First-principles data

## La3CuAl3Si2 [P31m, trigonal], neutral aluminum vacancy (V_Al), pure-element reservoirs, 27-atom supercell
vdW-DF-cx results
remark: doubtful: it includes the strain energy of another functional's geometry
defect formation enthalpy ΔHf: 1.7 eV

## Ga5Al2N5AsP [Cm, monoclinic]
DFT-PBEsol results
ΔH_mix relative to Ga5Al2N5P2 (Cm) and Ga5Al2N5As2 (Cm): 1.191 meV atom⁻¹

## Zr5Ge3 [P6_3/mcm, hexagonal], substitutional antimony on the germanium site (Sb_Ge), site fraction 1/12
optB88-vdW results
electronic DOS in a window of about ±0.4 eV centered on the Fermi energy: 0.574 states/eV per atom

## MgLuScB6 [P-6m2, hexagonal]
DFT-r2SCAN results
isotropic aggregate VS: 5.622 km s⁻¹
Debye temperature from elastic constants: 843.5 K

## Mo2Ga2C [P6_3/mmc, hexagonal], substitutional aluminum on the molybdenum site (Al_Mo), site fraction 1/16
DFT-r2SCAN results
electronic DOS in a window of about ±0.4 eV centered on the Fermi energy: 0.393 states/eV per atom

## Pd4CuSn [C2/m], (100) surface, 9.0 Å film
DFT-PBEsol results
WF: 4.9 eV

## Ca2Ir3PtSi4 [C222], Mn substituting for Ir (4-fold site), 1 in 9
DFT-PBEsol results
electronic DOS in a window of about ±0.4 eV centered on the Fermi energy: 0.495 states/eV per atom
spin polarization near the Fermi level: -1.27 %
net spin magnetization integrated over the cell: 0.264 Bohr magnetons
max. atomic spin moment ms: 0.294 Bohr magnetons

## BaMg9Al3 [C2/m, monoclinic], substitutional silver on the magnesium site (Ag_Mg) (10-fold site), site fraction 1/36
r2SCAN+SOC results
remark: doubtful
electronic DOS in a window of about ±0.4 eV centered on the Fermi energy: 0.386 states/eV per atom

## Pd8Cu, (110) film, about 12 Å thick ({100} on the underlying cubic axes), with Ni for the outermost Pd
DFT-HSE06 results
electronic DOS in a window of about ±0.2 eV centered on the Fermi energy: 0.424 states/eV per atom
spin polarization near the Fermi level: -45.75 %
max. atomic spin moment ms: 1.077 Bohr magnetons

## PtNi2Cu3 [Cm, monoclinic], neutral nickel-on-platinum antisite (Ni_Pt), simulation box of 36 atoms
DFT-PBEsol results
remark: doubtful
spin polarization near the Fermi level: -14.32 %
max. atomic spin moment ms: 0.273 Bohr magnetons

## Ti2AlC [R-3m, rhombohedral], neutral aluminum vacancy (V_Al), pure-element reservoirs, 28-atom supercell
PET-OMAD-S (machine-learned potential) results
defect formation enthalpy ΔHf: 2.2 eV

## rutile WO2 [P42/mnm], (101) surface, 4.7 Å film
DFT-r2SCAN results
remark: doubtful: the cells may differ in a second way, such as a distortion that only some of them made, so their differences needn't come from the stated change
γ_surf: 1.3 J/m^2

## Au8In [I4/mmm, tetragonal]
DFT-HSE06 results
V/N: 18 Å^3/atom

## CoPt4Ni4 [I4/mmm, tetragonal]
EAM (force field) results
V/N: 12 Å^3/atom

## PtNiCu2 [I4/mmm, tetragonal], substitutional rhodium on the nickel site (Rh_Ni), site fraction 1/8
r2SCAN+rVV10 results
remark: doubtful: the cells may be in different spin or electronic states, so their differences needn't come from the stated change
ΔE_sub: 0.3 eV

## Fr2Zn2Te3 [P-1, triclinic], substitutional antimony on the tellurium site (Sb_Te) (3-fold site), site fraction 1/15
DFT-r2SCAN results
a: 4.451 Å
unit-cell parameter b: 7.843 Å
unit cell dimension c: 8.704 Å
mean distance between the dopant and its 3 nearest neighbours: 2.637 Å
per-atom volume change ΔV/V0: -0.447 %

## chalcopyrite zinc tin phosphide [I-42d, tetragonal], substitutional nickel on the tin site (Ni_Sn), site fraction 1/10
r2SCAN+rVV10 results
net spin magnetization integrated over the cell: 2 Bohr magnetons
max. atomic spin moment ms: 0.966 Bohr magnetons

## iron [Fm-3m, cubic]
DFT-PBEsol results
remark: doubtful
a: 10.27 Å
observed: a = 3.591 Å (γ, fcc, 295 K)

## Heusler HfNi2Ga
DFT-HSE06 results
electronic DOS in a window of about ±0.2 eV centered on the Fermi energy: 0.484 states/eV per atom
mean carrier speed at the Fermi energy: 4.760 10⁵ m/s

## TaAu5 [P4/mmm]
OFR2 results
electronic DOS in a window of about ±0.2 eV centered on the Fermi energy: 0.481 states/eV per atom

## Bi5Se8 [F-43m], P substituting for Se (4-fold site), 12.5% P
DFT-PBEsol results
remark: doubtful: the average over energy may be far from the value at the Fermi level itself, and can even change the other way
electronic DOS in a window of about ±0.4 eV centered on the Fermi energy: 0.486 states/eV per atom

## Zn2AlTe4 [P-42m], Mn substituting for Zn, 1 in 8
PET-OMat-S (machine-learned potential) results
ΔE_sub: 0.4 eV

## Nb3Rh2Cu2Al [Pmm2, orthorhombic]
DFT-r2SCAN results
V/N: 15 Å^3/atom

## BaNiO3 [P63mc], Ta substituting for Ni, 1 in 6
DFT-r2SCAN results
remark: doubtful: it includes the strain energy of another functional's geometry
ΔE_sub: -6.4 eV